crystal & symmetry & case & method & remark & result \\
\hline
scission of surface-bound Ru(CO)$_{5}$ into surface-bound Ru(CO)$_{4}$ and CO on Ru(0001) predosed with O to 5.0 atoms/nm² & - & in-plane cell area 1.59 nm² & RPBE//rev-vdW-DF2 & the top lies below the separated reactants or products & TS energy vs. gas-phase reactant -1.17 eV; ΔE$_{a}$,app (covered − clean), with gas-phase reference states 1.07 eV \\
hydroxyl-terminated monoclinic HfO$_{2}$($\bar{1}$11) with 2.3 terminal and 2.3 bridged OH per nm² & - & band of the Hf-Cl stretch of Cl bonded to Hf (2 modes per cell) at the reacting site after the step O-HfCl3* + H2O → O-HfCl2(OH)* + HCl (earlier: HfCl4 binds at O-H and loses Cl as HCl), in-plane cell area of 1.3 nm² & rev-vdW-DF2 & not checked against measurements; the product may have lower forms; less sure, as it couples to atoms that were held & infrared intensity I$_{⊥}$ (per cell, field perpendicular to the surface plane) 33 km/mol \\
β-Si3N4(0001) with 6.0 OH and 6.0 NH per nm² & - & C atom (in C12H33N4Zr; bonded to 2 H, N and C; C-N 1.49 Å, C-C 1.51 Å) of reacted Zr(NEtMe)4 (turned into C12H33N4Zr (with H from the slab, on O)), coverage 0.67 per nm² & PBEsol ΔSCF on r²SCAN+rVV10 geometries & not checked against measurements; the surface is metastable, as it has a lower form; other products may be lower & ΔE$_{B}$ C 1s (ref. C bonded to 2 H, N and C in gaseous TEMAZ) 0.67 eV \\
an extra Ag atom in amorphous SiO2 of ordinary density, built by bond switching & - & charge +1, mean over cells & RPA on r²SCAN's orbitals & not checked against measurements; the glass is a bond-switching model; from 1 of 2 cells & shift relative to r2SCAN in the migration barrier over 10 Å from the lowest site 0.00 eV \\
zinc telluride & - & zinc divacancy (VZn–VZn), most stable geometry for each charge state & DD-r²SCAN & not checked against measurements & relaxation volume for q = -2, E$_{F}$ at the VBM -19.2 Å^3; relaxation volume in charge state -2 with the Fermi level at the conduction band minimum -53.0 Å^3; (dE_f/dε_∥)_min over orientations, (001) biaxial strain, tension positive, q = -2, E$_{F}$ = E$_{VBM}$ 25 meV/%; upper bound over defect orientations of the formation energy change per unit tensile biaxial strain in the (001) plane, charge -2, Fermi level at VBM 117 meV/%; strain derivative of the defect formation energy for uniaxial stress along [110] (tensile strain positive), charge state -2, E$_{F}$ at the VBM, minimum over defect orientations 7 meV/%; maximum strain derivative of the defect formation energy over orientations, uniaxial tension along [110], charge state -2, Fermi level at the VBM 95 meV/% \\
amorphous gallium zinc oxide with an atomic Ga:Zn ratio of 1:1 & - & O atom (bonded to 2 Ga and 1 Zn; 2.90 Å from the defect) at an O vacancy holding one H (charge +1; as H on metal; the missing O was bonded to 2 Ga and 1 Zn; nearest metals Ga at 1.8 Å, Ga at 2.7 Å, Zn at 3.0 Å, Zn at 3.5 Å and Ga at 3.6 Å) & DFT-r2SCAN & not checked against measurements; a learned potential made the glass; without the cell's charged background, about 0.2 eV higher per unit of positive charge; with the core hole its sign may differ & initial-state O 1s core-level shift (CLS) from the mean O binding energy in the defect-free film 0.12 eV; initial-state oxygen 1s core-electron binding energy minus that of the same atom without the defect 0.05 eV \\
ceria (CeO2) & Fm-3m & Mn on Ce's site, with the pure elements as reservoirs & DFT-HSE06 & a hybrid suits this metal reservoir poorly; not checked against measurements & charge-state -3 formation energy (E$_{F}$ at the VB maximum) 15.38 eV \\
amorphous GeSe & - & reaction Ge-Se + HF → Ge-F + H-Se of one molecule with one Ge-Se bond, at one 2.37 Å bond picked for a low transition state, with the attacked Ge bonded to 2 Se and 2 Ge, and the leaving Se to 2 Ge at an angle of 113° to the bond, with the molecule beside it, before it reacts & r²SCAN+rVV10 & a learned potential made the glass & Bader charge on the attacked Ge atom 0.49 e; Bader charge of the leaving selenium -0.64 e; Bader charge of the molecule-derived F -0.81 e; Bader charge of the transferred hydrogen 0.67 e \\
transition state in the aqueous oxidation of the Si-H bond of SiH(GeH3)2-H (a cluster model of SiGe) by peracetic acid with HF & - & 3 further explicit waters, etchant at 1 mol/L, its parts already together, one-step oxidation; at this point: Si-O forms, H-O forms, Si-H breaks, O-O breaks and 4 H transfers & ωB97M-V/SMD//B3LYP-D4 & - & WBI(Si–H_leaving) 0.65; IAO charge on the central Si atom 0.59 e; q$_{IAO}$(leaving H) -0.11 e; Si-O WBO (bond being formed) 0.45 \\
IGZO & P2/m, No. 10 & tungsten–magnesium defect pair (WIn–MgZn), Ga and Zn ordered in rows, charge +1, spin 1, on the In site with 6 O at a mean 2.19 Å, about C1 symmetry, nucleus: Zn with 4 O at 1.96 to 2.04 Å, 3.55 Å from the atom with the most spin & DD-PBE0 on HSE06 geometries & sensitive to the k-mesh & zinc-67 nuclear quadrupole coupling constant (NQCC) 7.93 MHz; net unpaired spin inside the atomic Voronoi polyhedron 0.002 electrons \\
clean TiN(100) slab & - & C atom (bonded to 3 H and N) of intact adsorbed MeNH2, 0.86 nm⁻² coverage & r²SCAN ΔSCF on r²SCAN+rVV10 geometries & not checked against measurements & core-level C 1s binding-energy shift (relative to C bonded to 3 H and N in gaseous MeNH2, after adding the adsorbate-free surface's work function) -1.61 eV; initial-state part of the C 1s shift (relative to C bonded to 3 H and N in gaseous MeNH2, after adding the adsorbate-free surface's work function) 0.89 eV; final-state (screening) part of the C 1s shift (relative to C bonded to 3 H and N in gaseous MeNH2, after adding the adsorbate-free surface's work function) -2.50 eV \\
α-quartz SiO2(0001) with 9.7 geminal silanols per nm² & - & etch step (*O)SiF3 + HF(g) + NH3(g) → *OH + NH3(g) + SiF4(g) (HF breaking the last Si-O back bond, with NH3 as the proton's relay; once the site has reacted with 1 HF), 1.44 nm² cell & transition-state theory on RPBE//r²SCAN+rVV10 & r2SCAN+rVV10 missed its lab check on barriers; a barrierless path may exist; a lower path may exist; this method's largest rise lies between other states & log10 of the kinetic constant in s⁻¹ for going from an intermediate over the transition state at 25 °C -6.5; log10 of the kinetic constant in s⁻¹ for going from an intermediate over the transition state at 250 °C 2.3; log10 of the kinetic constant in s⁻¹ for going from an intermediate over the transition state at 600 °C 7.1 \\
amorphous In-Ga oxide (In:Ga = 1:2) & - & O atom (of a hydroxyl; neighbours Ga at 1.93 Å (which has 4 O), In at 2.28 Å (7 O); H at 1.003 Å; 1.0 Å from the defect) at interstitial H (charge -1; as a hydroxyl; nearest metals Ga at 2.4 Å, In at 2.6 Å, Ga at 2.7 Å, Ga at 2.8 Å and Ga at 3.1 Å) & DFT-r2SCAN & such values missed their lab check; a learned potential made the glass; metals trap two of the electrons, and in HSE06 such forms are almost never as stable as charge +1; includes a lasting rearrangement of the glass & ¹⁷O NMR quadrupolar coupling parameter C_Q -4.33 MHz; quadrupolar asymmetry parameter η$_{Q}$ 0.84 \\
CH$_{2}$OH on F-precovered Mo(321) (10.8 F/nm²) & - & in-plane cell area 1.11 nm² & rev-vdW-DF2 & this method missed its lab check on clean surfaces & ΔE$_{f}$ (vs. CH$_{4}$(g), H$_{2}$O(g), H$_{2}$(g)) 1.38 eV; change in adsorption energy relative to the clean surface (positive = weaker binding) 1.08 eV \\
t-Hf$_{0.5}$Zr$_{0.5}$O$_{2}$ (112) slab in vacuum (P42/nmc, 8 cation layers) & - & indexed with a = 3.6 Å, b = 3.6 Å, c = 5.2 Å, alternating Hf/Zr layers, coverage of 3 HCl per 37 Å² surface cell on each side & one-shot HSE06 on r²SCAN+rVV10 orbitals and geometries & not checked against measurements; it may have no barrier to the lower form; only metastable & specific surface energy (mean of both faces, relative to the crystal and free HCl at 0 K) -0.23 J/m²; energy above the monoclinic bulk (space group P21/c), with HCl referenced to the free molecule at 0 K 61.6 meV per cation \\
bare amorphous Al$_{2}$O$_{3}$ surface & - & ligand transfer O* + Hacnac → O-H* + acnac* (acnac = 4-iminopent-2-en-2-olate), which hands acnac to a top Al atom (originally bonded to 3 O), surface area of 1.11 nm² per cell & r²SCAN+rVV10 & one patch of a glass that a learned potential made & change in zero-point energy from the adsorbed state to the transition state -0.14 eV; ΔZPE of the transition state relative to the separated reactants -0.08 eV; zero-point correction to the adsorption energy before reaction 0.05 eV; zero-point vibrational energy correction to the reaction energy, separated reactants to product 0.04 eV \\
amorphous indium gallium oxide with an atomic In:Ga ratio of 1:1 & - & O atom (bonded to 2 In and 1 Ga at 1.85 to 2.13 Å) (the lower in coupling of 2 such), defect-free quenched configuration #8 & LAK on r²SCAN geometries & such values missed their lab check; a learned potential made the glass & ¹⁷O NMR quadrupolar coupling parameter C_Q 4.38 MHz \\
the reaction CH3C(O)2CHC(O)O* → CH3C(O)2CC(O)O* + H* on Rh(100) & - & - & RPBE//rev-vdW-DF2 & - & activation barrier relative to the adsorbed reactant 0.91 eV \\
gaseous RuCl2Br2 & - & name: dibromodichlororuthenium & G0W0@ωB97X-D3(BJ)//ωB97X-D3(BJ) & not checked against measurements & negative of the energy of occupied level 7 relative to vacuum, counted from the highest, degenerate levels grouped 13.1 eV; negative of the energy of occupied level 8 relative to vacuum, counted from the highest, degenerate levels grouped 13.7 eV; negative of the energy of occupied level 9 relative to vacuum, counted from the highest, degenerate levels grouped 13.8 eV; negative of the energy of occupied level 10 relative to vacuum, counted from the highest, degenerate levels grouped 14.1 eV; negative of the energy of occupied level 11 relative to vacuum, counted from the highest, degenerate levels grouped 14.2 eV; negative of the energy of occupied level 12 relative to vacuum, counted from the highest, degenerate levels grouped 24.5 eV \\
(CO)_S defect in isolated 1L 1T-HfS$_{2}$ & - & - & rev-vdW-DF2 & the same atoms are lower as another defect; one charge is never the lowest in HSE06 (negative U); such values missed their lab check & (1+/0) CTL above the VBM 0.36 eV; donor ionization energy (1+/0) 0.86 eV; ε(+1/0) − E$_{vac}$ -6.16 eV \\
anatase titanium dioxide & - & magnesium at the titanium position (MgTi), net magnetization 2 μB (q = +2), 1 μB (q = +1) & HISS & the same atoms are lower as another defect & ΔQ (+2/+1) 2.38 amu^½ Å; maximum ionic displacement between the +2 and +1 charge states 0.18 Å \\
amorphous indium gallium oxide with an atomic In:Ga ratio of 3:1 & - & O atom (bonded to 3 In at 2.06 to 2.09 Å) (the lower in coupling of 2 such), defect-free quenched configuration #7 & r²SCAN with semicore states & such values missed their lab check; a learned potential made the glass & ¹⁷O NMR quadrupolar coupling parameter C_Q 3.63 MHz \\
cobalt disilicide & Fm$\bar{3}$m, No. 225 & vacancy-mediated migration of scandium, begun from Sc on an Co site and an Co vacancy, lowest pair configuration with Sc relocated to an Si site & DFT-r2SCAN & not checked against measurements; the host rearranges differently round the pair and the lone vacancy & vacancy–solute binding energy, positive for attraction 1.53 eV \\
trinickel silicide & Pm$\bar{3}$m, No. 221 & vacancy-mediated migration of potassium, replacing nickel, with a nickel-site vacancy as its partner & DFT-r2SCAN & - & net Bader charge of the K atom in the transition state 0.46 e; local magnetic moment on K in the transition state 0 Bohr magnetons; V$_{rel}$ (saddle point) 14.8 Å^3; minimum K-Ni distance at the transition state 2.47 Å; minimum K-Si distance at the transition state 2.72 Å \\